compound  system  theory  remark  work function of the uncoated surface [eV]
bare Ir(111)  ordered monolayer of the carboxylic acid C12H25NO2 (R-COOH → RCOO* + ½ H2, R = 11-aminoundecyl), 4.49 molecules per nm², 2 per cell  r2SCAN+rVV10 on rev-vdW-DF2 geometries  not checked against measurements  5.64
unmodified titanium (0001)  ordered monolayer of the phosphonic acid C10H6F17O3P (R-PO(OH)2 → RPO3H* + ½ H2, R = 1H,1H,2H,2H-perfluorodecyl), 3.37 molecules/nm², 1 per cell  r2SCAN+rVV10 on rev-vdW-DF2 geometries  not checked against measurements; r2SCAN+rVV10's magnetism here may be an artefact  4.63
bare Al(111)  ordered monolayer of the alcohol C18H38O (R-OH → RO* + ½ H2, R = octadecyl), 4.84 molecules per nm², 1 per cell  optB88-vdW on rev-vdW-DF2 geometries  not checked against measurements; noisy by about 0.05 eV  4.26
unmodified tantalum (110)  ordered monolayer of the carboxylic acid C12H22O2 (R-COOH → RCOO* + ½ H2, R = undec-10-enyl), 5.21 molecules/nm², 2 per cell  optB88-vdW on rev-vdW-DF2 geometries  not checked against measurements; noisy by about 0.05 eV  4.99
clean TiN(100)  ordered monolayer of the carboxylic acid C7H5F9O2 (R-COOH → RCOO* + ½ H2, R = 1H,1H,2H,2H-perfluorohexyl), 3.74 molecules/nm², 2 per cell  optB88-vdW on rev-vdW-DF2 geometries  not checked against measurements; noisy by about 0.05 eV  3.20
bare θ-TaN(0001), ending in Ta  ordered monolayer of the carboxylic acid C13H26O2 (R-COOH → RCOO* + ½ H2, R = dodecyl), 4.48 molecules/nm², 1 per cell  BEEF-vdW on rev-vdW-DF2 geometries  not checked against measurements  5.26
bare RuO2(110)  ordered monolayer of the alcohol C4H10O (R-OH → RO* + H*, R = butyl, H* on a surface anion), 3.4 molecules per nm², 2 per cell  r2SCAN+rVV10 on rev-vdW-DF2 geometries  not checked against measurements; r2SCAN+rVV10's magnetism here may be an artefact  5.62
clean RuAl(110)  ordered monolayer of the carboxylic acid C12H24O2 (R-COOH → RCOO* + ½ H2, R = undecyl), 5.32 molecules/nm², 2 per cell  optB88-vdW on rev-vdW-DF2 geometries  not checked against measurements; r2SCAN+rVV10's magnetism here may be an artefact; noisy by about 0.05 eV  4.91
unmodified cobalt (0001)  ordered monolayer of the carboxylic acid C13H23F3O2 (R-COOH → RCOO* + ½ H2, R = 12,12,12-trifluorododecyl), 3.81 molecules/nm², 1 per cell  optB88-vdW on rev-vdW-DF2 geometries  not checked against measurements; noisy by about 0.05 eV  5.23
bare Pt(111)  ordered monolayer of the phosphonic acid C8H19O3P (R-PO(OH)2 → RPO3H* + ½ H2, R = octyl), 4.28 molecules per nm², 2 per cell  BEEF-vdW on rev-vdW-DF2 geometries  not checked against measurements  5.92
bare Cu(110)  ordered monolayer of the phosphonic acid C10H6F17O3P (R-PO(OH)2 → RPO3H* + ½ H2, R = 1H,1H,2H,2H-perfluorodecyl), 3.72 molecules per nm², 2 per cell  BEEF-vdW on rev-vdW-DF2 geometries  not checked against measurements  4.65